When a free-standing (110) slab, 0.21 nm thick, of cubic AlRu (space group Pm-3m) (1 monolayer) is calculated with RPBE on rescaled r²SCAN geometries (remark: this method missed its lab check on elements' work functions), the WF is 4.57 eV.
When pseudomorphic Cu on bare TiC(100) (3 monolayers) is calculated with r²SCAN+rVV10, the work function (WF) is 4.47 eV, the closest film–substrate contact to C, first film layer is 1.93 Å, the QTAIM (Bader) charge per atom of the first layer is 0.06 e, the magnitude of the topmost atomic layer's Hirshfeld magnetic moment per atom (spin only) is 0.00 Bohr magnetons and the d-band center of the top layer relative to the Fermi level is -2.31 eV.
When an adlayer of atomic F on Rh(111) (1.01 nm² cell) is calculated with rev-vdW-DF2 (remark: the surface itself rearranges), the φ (coverage 17.9 nm⁻²) is 8.56 eV and the average net Bader charge on each adsorbate at 17.9 nm^-2 is -0.45 e.
We ran rev-vdW-DF2 on an adlayer of NH2 on Si-terminated MnP-type RhSi(011) (axes b < a < c) (1.58 nm² cell) (remark: the surface itself rearranges; at best metastable in rev-vdW-DF2; may be far too high, as forms that rebuild the surface were set aside) and found that its φ (coverage 15.2 nm⁻²) is 2.51 eV and its average net Bader charge on each adsorbate at 15.2 nm^-2 is -0.65 e.
When an adlayer of CH2CHCH2 on Ir(111) (1.03 nm² cell) is calculated with rev-vdW-DF2, the φ (coverage 3.9 nm⁻²) is 4.09 eV, the average net Bader charge on each adsorbate at 3.9 nm^-2 is -0.20 e, the φ (coverage 4.8 nm⁻²) is 4.05 eV, the average net Bader charge on each adsorbate at 4.8 nm^-2 is -0.24 e, the φ (coverage 6.8 nm⁻²) is 4.33 eV and the average net Bader charge on each adsorbate at 6.8 nm^-2 is -0.18 e.
When an inhibitor layer of hexamethyldisilazane (bound by SiMe3(NHSiMe3) → Si2C6H18N* + ½ H2) on bare Ru(0001) (1.57 nm² cell, 0.6 molecules per nm²) is calculated with r²SCAN+rVV10, the E_vac − E_F is 3.97 eV.
When a free-standing (111) slab, 4.07 nm thick, of cubic Pt (space group Fm-3m) (thickness of 18 atomic planes) is calculated with DFT-PBEsol (remark: this method missed its lab check on elements' work functions), the WF is 5.87 eV.
When a free-standing (100) slab, 0.63 nm thick, of cubic W (space group Im-3m) (thickness of 4 atomic planes) is calculated with DFT (r2SCAN) (remark: this method missed its lab check on elements' work functions; magnetic here, unlike the bulk, perhaps spuriously), the WF is 4.04 eV.
When an adlayer of NH on Sc/Si-terminated ScSi(010) (axes c < a < b) (1.16 nm² cell) is calculated with rev-vdW-DF2 (remark: the surface itself rearranges; lies above a mixture of thinner and denser layers in rev-vdW-DF2), the φ (coverage 5.2 nm⁻²) is 2.97 eV and the average net Bader charge on each adsorbate at 5.2 nm^-2 is -1.33 e.
We ran RPBE on rescaled r²SCAN geometries on a free-standing 0.85 nm diameter [010] nanowire of TiSi (space group Pnma) (14 atoms per repeat, as Ti7Si7) (remark: this method missed its lab check on elements' work functions) and found that its WF is 3.73 eV.
We ran DFT (r2SCAN) on a freestanding 1.26-nm-diameter nanowire oriented along the [100] direction of cubic Mo (space group Im-3m) (periodic cell containing 25 atoms) (remark: this method missed its lab check on elements' work functions) and found that its WF is 4.18 eV.
When a freestanding 0.65-nm-diameter nanowire oriented along the [001] direction of tetragonal Al2Cu (space group I4/mcm) (11 atoms per unit cell, composition Al7Cu4) is calculated with DFT (r2SCAN) (remark: this method missed its lab check on elements' work functions; partly reconstructed from the ideal cut), the WF is 4.05 eV.